1. MgCrO₄ (0 0 1) surface (space group C2/m, No. 12), 2 O termination above Mg, from the bulk band edges: r²SCAN electron affinity 5.05 eV